Calculated properties

SrAg9Zn3 intermetallic (C2/m); r2SCAN meta-GGA; average Bader volume per Sr atom: 18.6 Å³; average Bader volume per Ag atom: 19.4 Å³; average Bader volume per Zn atom: 14.4 Å³
BaIr3Si2 (barium iridium silicide) (P6/mmm); r2SCAN meta-GGA; average Bader volume per Ba atom: 21.5 Å³; average Bader volume per Ir atom: 20.8 Å³; average Bader volume per Si atom: 10.4 Å³
Rb3TaCl7 (rubidium tantalum chloride) (P4/mbm); r2SCAN+rVV10; average Bader volume per Rb atom: 29.3 Å³; average Bader volume per Ta atom: 12.0 Å³; average Bader volume per Cl atom: 32.9 Å³
ScAgGa2 intermetallic (Cmcm); r2SCAN meta-GGA; average Bader volume per Sc atom: 12.3 Å³; average Bader volume per Ag atom: 21.1 Å³; average Bader volume per Ga atom: 18.8 Å³
Ba6Ir2In intermetallic (Immm); r2SCAN meta-GGA; average Bader volume per Ba atom: 35.6 Å³; average Bader volume per Ir atom: 36.2 Å³; average Bader volume per In atom: 61.9 Å³
chalcopyrite InAlAs2 (I-42d); r2SCAN+rVV10; average Bader volume per In atom: 22.7 Å³; average Bader volume per Al atom: 7.4 Å³; average Bader volume per As atom: 35.3 Å³
Zr3Co2Al5 intermetallic (P4/mbm); r2SCAN meta-GGA; average Bader volume per Zr atom: 15.9 Å³; average Bader volume per Co atom: 23.2 Å³; average Bader volume per Al atom: 13.4 Å³
MnGe2 (manganese germanide) (I4/mcm); r2SCAN meta-GGA; average Bader volume per Mn atom: 11.4 Å³; average Bader volume per Ge atom: 17.1 Å³
SrCuAu4In2 intermetallic (R-3m); r2SCAN meta-GGA; average Bader volume per Sr atom: 19.8 Å³; average Bader volume per Cu atom: 12.0 Å³; average Bader volume per Au atom: 25.3 Å³; average Bader volume per In atom: 19.1 Å³
RbKOsCl6 (rubidium potassium osmium chloride) (P312); r2SCAN+rVV10; average Bader volume per Rb atom: 29.1 Å³; average Bader volume per K atom: 21.3 Å³; average Bader volume per Os atom: 13.8 Å³; average Bader volume per Cl atom: 32.9 Å³
Ba3Ni6V2O24As4 (P1); r2SCAN+U; average Bader volume per Ba atom: 24.6 Å³; average Bader volume per Ni atom: 8.4 Å³; average Bader volume per V atom: 7.3 Å³; average Bader volume per As atom: 7.7 Å³; average Bader volume per O atom: 13.8 Å³
CaGa intermetallic (Cmcm); r2SCAN meta-GGA; average Bader volume per Ca atom: 16.0 Å³; average Bader volume per Ga atom: 35.5 Å³
C9H18Cl4N3O2P3 (P-1); r2SCAN+rVV10; average Bader volume per C atom: 8.2 Å³; average Bader volume per H atom: 6.8 Å³; average Bader volume per P atom: 4.0 Å³; average Bader volume per O atom: 14.8 Å³; average Bader volume per N atom: 18.9 Å³; average Bader volume per Cl atom: 32.2 Å³
CsCl-type MgRh (Pm-3m); r2SCAN meta-GGA; average Bader volume per Mg atom: 5.1 Å³; average Bader volume per Rh atom: 24.4 Å³
Mg2Ir2Al3 intermetallic (C2/m); r2SCAN meta-GGA; average Bader volume per Mg atom: 6.3 Å³; average Bader volume per Ir atom: 38.9 Å³; average Bader volume per Al atom: 9.5 Å³
La3CoAl3Sn2 intermetallic (P-62m); r2SCAN meta-GGA; average Bader volume per La atom: 23.7 Å³; average Bader volume per Co atom: 21.7 Å³; average Bader volume per Al atom: 19.7 Å³; average Bader volume per Sn atom: 34.8 Å³
PrNiGa intermetallic (Pnma); r2SCAN meta-GGA; average Bader volume per Pr atom: 20.9 Å³; average Bader volume per Ni atom: 17.5 Å³; average Bader volume per Ga atom: 19.4 Å³
LaPd3As2 (lanthanum palladium arsenide) (C2/m); r2SCAN meta-GGA; average Bader volume per La atom: 21.1 Å³; average Bader volume per Pd atom: 17.9 Å³; average Bader volume per As atom: 18.6 Å³
Tl2AgInBr6 (P21/c); r2SCAN+rVV10; average Bader volume per Tl atom: 31.0 Å³; average Bader volume per Ag atom: 19.4 Å³; average Bader volume per In atom: 15.3 Å³; average Bader volume per Br atom: 34.2 Å³
orthorhombic praseodymium gallate; r2SCAN meta-GGA; average Bader volume per Pr atom: 16.2 Å³; average Bader volume per Ga atom: 6.7 Å³; average Bader volume per O atom: 11.9 Å³
USiSe (I4/mmm); r2SCAN meta-GGA; average Bader volume per U atom: 20.0 Å³; average Bader volume per Si atom: 20.1 Å³; average Bader volume per Se atom: 25.1 Å³
Na3BiMg2O6 (C2/m); r2SCAN meta-GGA; average Bader volume per Na atom: 7.8 Å³; average Bader volume per Bi atom: 12.5 Å³; average Bader volume per Mg atom: 4.7 Å³; average Bader volume per O atom: 15.4 Å³
Sc2Co2In intermetallic (Cmmm); r2SCAN meta-GGA; average Bader volume per Sc atom: 11.5 Å³; average Bader volume per Co atom: 18.1 Å³; average Bader volume per In atom: 29.0 Å³
ZnMo2O7 (zinc molybdenum oxide) (P2_1); r2SCAN meta-GGA; average Bader volume per Zn atom: 10.1 Å³; average Bader volume per Mo atom: 11.0 Å³; average Bader volume per O atom: 17.7 Å³